DFT results

[r2SCAN+D3(BJ)] TiSn3S2Se6 in Cm, sheet, 1 layer: ionization potential = 6.23 eV
[r²SCAN] YZnIn₆ in P4/mmm, point defect Pb_In (site 1 of 2), 1/24 substitution: lattice constant a = 6.699 Å, lattice constant c = 4.329 Å, mean distance from the doped site to its 12 nearest neighbours = 3.301 Å, change in volume per atom = 0.740 %
[SevenNet-0 (machine-learned potential)] Ca3Mg7Zn4 in C2/m, In substituting for Mg (3-fold site), 1 in 21: substitution energy = -0.49 eV
[SOGGA] IrSn in P-3m1, point defect Ni_Sn, 1/18 substitution: density of states within about 0.4 eV of the Fermi level = 0.570 states/eV per atom
[BLYP] MgIrGe in P-62m (remark: doubtful: it includes the strain energy of another functional's geometry): formation energy = -0.35 eV per atom
[HSE06] scheelite-type strontium molybdate(VI), point defect Ti_Mo, 1/4 substitution: calculated widest gap near the Fermi level = 2.814 eV, calculated gap between filled and empty levels = 1.888 eV, net spin moment of the cell = 2 μB, largest spin moment on one atom = 0.686 μB
[HSE06] Zn₃In(010) surface in Cmcm, thickness t = 12.6 Å: calculated band gap = 0.00 eV
[SG4] SrCo₃B₂ in P6/mmm, neutral point defect V_B, 36-atom simulation cell: density of states within about 0.4 eV of the Fermi level = 0.705 states/eV per atom
[PBEsol] LaYAl₂O₆ in Imm2, neutral point defect V_Al, 40-atom simulation cell: calculated widest gap near the Fermi level = 4.025 eV, calculated gap between filled and empty levels = 0.000 eV
[PBEsol] GaBP₂(11-20) surface in P3m1, thickness t = 5.2 Å: electron affinity = 5.13 eV
[HSE06] Ti₂VSn(110) surface in P4/mmm, thickness t = 7.0 Å: calculated band gap = 0.00 eV
[r2SCAN+rVV10] NaFeO₆I(11-20) surface in P312, thickness t = 7.5 Å: net magnetic moment = 0.37 μB per atom
[PET-MAD-S 1.6 (machine-learned potential)] barium aluminum sulfide (BaAl₂S₄) in Cccm: formation energy = -1.77 eV per atom
[GAM] ordered Ta₀.₅Nb₀.₅Ru₃ in P4/mmm: density of states within about 0.4 eV of the Fermi level = 1.198 states/eV per atom, energy of mixing from NbRu3 and TaRu3 in the Pm-3m structure = -0.141 meV/atom
[r²SCAN] CuAl₄ in I4/mmm, point defect Ge_Al (next to 8 Al and 4 Cu), dopant: Ge, 25%: density of states within about 0.4 eV of the Fermi level = 0.367 states/eV per atom
[LDA] zirconium monophosphide (ZrP) in R3m, neutral point defect V_P (site 2 of 2), P-rich case, periodic cell with 28 atoms (remark: doubtful: it includes the strain energy of another functional's geometry): formation energy = 4.28 eV
[HSE06] ZrTaNb₂ in P4/mmm, point defect W_Nb, dopant: W, 25%: density of states within about 0.4 eV of the Fermi level = 1.128 states/eV per atom
[PBEsol] BaMgSnAs₂(100) surface in Cmc2₁, thickness t = 9.1 Å: ionization potential = 3.22 eV
[PBEsol] Ti₃Zn₂O in P4₁32: density of states within about 0.4 eV of the Fermi level = 0.816 states/eV per atom, shear modulus (Hill average) = 98.74 GPa, Young's modulus (Hill average) = 245.6 GPa, elastic constant C11 = 289.1 GPa, elastic constant C12 = 95.01 GPa, elastic constant C44 = 99.89 GPa
[HSE06] Nb6Mo5Pt in C2/m, neutral Mo-on-Nb antisite (next to 6 Mo, 6 Nb and 2 Pt), 24-atom cell, from the pure elements (remark: doubtful: it includes the strain energy of another functional's geometry): formation energy = 0.69 eV
[PBEsol] GdPdTl in P-62m, (10-10) surface, 20.0 Å film: density of states within about 0.2 eV of the Fermi level = 0.860 states/eV per atom, spin polarisation near the Fermi level = -19.78 %, largest spin moment on one atom = 7.006 μB
[HISS] BaInTaO₅, (110) surface slab, thickness ≈ 11 Å, indices referred to the ordered cell, Pb substituted for the outermost Ba: calculated band gap = 4.86 eV
[HSE06] gadolinium ditelluride (GdTe₂) in P4/nmm: calculated band gap = 0.00 eV
[r2SCAN+SOC] PdNb₂S₆ in C2/m, point defect Cl_S (site 1 of 3), dopant: Cl, 8.33%: density of states within about 0.4 eV of the Fermi level = 0.211 states/eV per atom
[r²SCAN] ordered Cd₀.₅Hg₀.₅S₀.₂₅Te₀.₇₅(010) surface in Cm, thickness t = 4.5 Å: ionization potential = 5.54 eV
[r²SCAN] VW₈Mo₄(0001) surface in R-3m, thickness t = 11.7 Å: density of states within about 0.2 eV of the Fermi level = 0.661 states/eV per atom
[HSE06] Ti₅Ge₂Si in Fmmm, neutral point defect V_Ge, 32-atom simulation cell, with respect to the elemental phases (remark: doubtful: it includes the strain energy of another functional's geometry): formation energy = 3.07 eV
[HSE06] ordered Mg₀.₇₅Zn₀.₂₅O(100) surface in Imm2, thickness t = 5.2 Å: electron affinity = 2.27 eV
[PBEsol] MnAgZn in P4/nmm (remark: without LO-TO splitting): highest zone-center phonon frequency = 329 cm⁻¹
[HSE06] Ba₄SbBr₅(010) surface in C2/m, thickness t = 9.8 Å: surface energy = 0.34 J/m²
[HSE06] Tl₂ReCl₆(111) surface in Fm-3m, thickness t = 16.9 Å (remark: not the ground state): surface energy = 0.04 J/m²
[r²SCAN] AgCuF₆(10-10) surface in R-3, thickness t = 6.1 Å: net magnetic moment = 0.12 μB per atom